First-principles data

DFT (r2SCAN) predicts that Cl substituting for N in TaMoN (P4/nmm) (1 in 8) has a density of states within about 0.4 eV of the Fermi level of 0.310 states/eV per atom. hybrid DFT (HSE06) predicts that tungsten on the palladium site in B2 PdAl (substituted fraction x = 1/16) has a density of states within about 0.4 eV of the Fermi level of 0.285 states/eV per atom. r²SCAN+SOC gives Ti substituting for Zr (site 2 of 3) in Zr5N2 (P-1) (1 in 20) a density of states within about 0.4 eV of the Fermi level of 0.633 states/eV per atom. hybrid DFT (HSE06) predicts that magnesium on the tungsten site in epsilon-ditungsten carbide (substituted fraction x = 1/18) has a density of states within about 0.4 eV of the Fermi level of 0.372 states/eV per atom. hybrid DFT (HSE06) gives Ta6VC7 (tantalum vanadium carbide) (R-3m, No. 166) a density of states within about 0.4 eV of the Fermi level of 0.287 states/eV per atom. r²SCAN+SOC gives Cd substituting for Mg (13-fold site) in Mg2Si (Pnma) (1 in 32) a density of states within about 0.4 eV of the Fermi level of 0.180 states/eV per atom. rMS-RPBEl predicts that PdNi6 intermetallic (I4/mmm, No. 139) has a density of states within about 0.4 eV of the Fermi level of 1.200 states/eV per atom, a spin polarisation near the Fermi level of -70.46 % and a largest spin moment on one atom of 0.775 μB. HISS gives mercury on the indium site in ZnIn2 intermetallic (Fm-3m, No. 225) (substituted fraction x = 1/16) (remark: doubtful) a density of states within about 0.4 eV of the Fermi level of 0.294 states/eV per atom. DFT (r2SCAN) gives Zr4Nb4Bi3Sb (zirconium niobium bismuth antimonide) (Amm2, No. 38) a density of states within about 0.4 eV of the Fermi level of 0.523 states/eV per atom. DFT-PBEsol predicts that a neutral Kr interstitial in Sr2FeO3 (Immm) (30-atom cell) has a density of states within about 0.4 eV of the Fermi level of 0.409 states/eV per atom, a spin polarisation near the Fermi level of -85.78 %, a net spin moment of the cell of 14 μB and a largest spin moment on one atom of 3.022 μB. DFT (LDA) gives Mg3RhPt2 intermetallic (P-3m1, No. 164) a density of states within about 0.4 eV of the Fermi level of 0.246 states/eV per atom. optB88-vdW gives SrCuGa6 intermetallic (P4/mmm, No. 123) a density of states within about 0.4 eV of the Fermi level of 0.257 states/eV per atom.